DFT results

| formula | space group | case | observed | theory | ΔHf [eV atom⁻¹] |
|---|---|---|---|---|---|
| tetragonal calcium antimonide Ca2Sb | I4/mmm | - | - | r²SCAN+rVV10 | -1.07 |
| cubic intermetallic Ti2Ni | Fd-3m | - | formation enthalpy -80.4 kJ/mol (298 K) | DFT (LDA) | -0.29 |
| tetragonal calcium zirconium nitride CaZr3N4 | I4/mmm | - | - | r²SCAN+rVV10 | -1.90 |
| CsCrO3Cl | Pnma | - | - | r²SCAN+rVV10 | -1.96 |
| monoclinic sodium vanadium nitride Na5V2N5 | C2/m | - | - | revTPSS | -0.50 |
| tetragonal calcium lanthanum aluminum oxide CaLaAlO4 | I4mm | - | - | DFT (r2SCAN) | -3.47 |
| tetragonal Hf5C4O | I4/m | - | - | DFT (r2SCAN) | -1.49 |
| tetragonal Pt17Zn4Sb2S | P4mm | no spin | - | DFT (r2SCAN) | -0.29 |
| tetragonal strontium magnesium silicide SrMg6Si2 | P4/mmm | - | - | DFT (r2SCAN) | -0.19 |
| orthorhombic calcium yttrium gallium oxide CaYGa3O7 | Cmm2 | - | - | DFT (r2SCAN) | -2.65 |
| cubic sodium gold telluride NaAuTe | F-43m | no spin | - | r²SCAN+rVV10 | -0.53 |
| rhombohedral palladium lead sulfide Pd3Pb2S2 | R-3m | - | - | DFT (r2SCAN) | -0.48 |
| orthorhombic scandium telluride Sc3Te | Cmcm | - | - | DFT (r2SCAN) | -0.68 |
| cubic intermetallic Sc3Ni6Zn2 | Im-3m | - | - | r²SCAN+rVV10 | -0.46 |
| Ca3Mn2O7 | Cmc21 | - | - | r²SCAN+U+rVV10 | -2.70 |
| CaCd2Te3 | Cc | - | - | r²SCAN+rVV10 | -0.86 |